crystal  space group  theory  maximum first-shell bond length around rhenium [Å]
Re₃B  Cmcm  PBE  2.247